Q: What does r2SCAN give for Ca2Pd5Al2Sn (P4/mbm, no. 127)?
A: The colour CIELAB (L*) is 80, the colour CIELAB (a*) is 2, the colour CIELAB (b*) is 8 and the colour CIELAB (C*) is 8.

Task: estimate the r2SCAN result for ZrNi4Ga2Al (R-3m).
Answer: volume 13.2 Å³/atom

Task: estimate the r2SCAN result for RbKNa2O2 (P-3m1, no. 164).
Answer: electron effective mass 0.38 m_e

Task: estimate the r2SCAN+rVV10 result for Tl3YSe3 (P21/m).
Answer: mean Bader basin volume (Tl) 35.1 Å³, mean Bader basin volume (Y) 15.2 Å³ and mean Bader basin volume (Se) 32.5 Å³